According to r2SCAN ΔSCF on r2SCAN+rVV10 geometries, a surface Mo atom (bonded to 10 Mo, and to Al of the adsorbate; 0.1 Å below the adsorbate-free surface's top heavy atom; one of 2 alike) beside the adsorbed product of the step AlMe3 → AlMe2* + Me* on bare (110)-oriented molybdenum surface (at a coverage of 0.89/nm²) (remark: its lab check passed, but had no case like this; the product may have lower forms) has a Mo 3d5/2 core-level binding energy (CLBE, Fermi-level reference, aligned to one measured peak) of 227.49 eV, a Mo 3d5/2 core-level shift with respect to the substrate line of -0.40 eV, an initial-state component of the Mo 3d5/2 binding energy shift with respect to the substrate line of -0.32 eV and a final-state relaxation term in BE(Mo 3d5/2) − BE(substrate Mo 3d5/2) of -0.08 eV.